Calculated properties

BaBiGa in P-3m1, #164 by r2SCAN+rVV10 → heat of formation -0.73 eV atom⁻¹
GaNSc3 in Pm-3m, #221 by r2SCAN → volumetric mass density 4.35 g/cm³, ΔE vs. competing phases -83 meV atom⁻¹, cohesive energy of the solid 5.23 eV atom⁻¹, density of states at the Fermi energy 0.44 per eV per atom